| Formula | Space group | Method | Remark | Excess enthalpy over a mechanical mixture of F-43m BeSe and F-43m BeS [meV/atom] |
|---|---|---|---|---|
| Be8Se5S3 | I-4m2 | PET-MAD-S 1.6+D3(BJ) (machine-learned potential) | - | 15.65 |
| Be4Se3S | P-43m | PBEsol+D3(BJ) | doubtful: it includes the strain energy of another functional's geometry | 8.975 |
| Be4SeS3 | P-43m | PBEsol+D3(BJ) | doubtful: it includes the strain energy of another functional's geometry | 9.808 |